Calculated properties

crystal; symmetry; system; method; Bader charge of the Rh atom in charge state -4 [e]
cubic scandium oxide; Ia-3, cubic; Rh incorporated on the Sc sublattice, 8a site, CN = 6 (O), d_avg = 2.12 Å; r²SCAN; -0.28